formula & case & functional & remark & highest energy along the proposed pathway minus the clean-surface value, both relative to the gas phase [eV] \\
\hline
reaction Rh(C2H4)2(acac)* → Rh(C2H4)(acac)* + C2H4* on Rh(111) precovered with 10.2 Si per nm² & 1.57 nm² cell, acac: acetylacetonate & optB88-vdW//rev-vdW-DF2 & the same calculation in rev-vdW-DF2 missed its lab check on clean surfaces' barriers; no saddle was found on the path; the clean surface's value is doubtful; further bonds break past the saddle; it binds differently on the clean surface & -1.18 \\
SiH3CH3* → SiH2CH3* + H* on Ni/Si-terminated NiSi(111) with 1.9 EtCp/nm² preadsorbed & slab area 1.54 × 10⁻¹⁴ cm² per cell & r²SCAN+rVV10//rev-vdW-DF2 & the same calculation in rev-vdW-DF2 missed its lab check on clean surfaces' barriers; no saddle was found on the path; it binds differently on the clean surface; the clean surface's cell may differ in width & -0.11 \\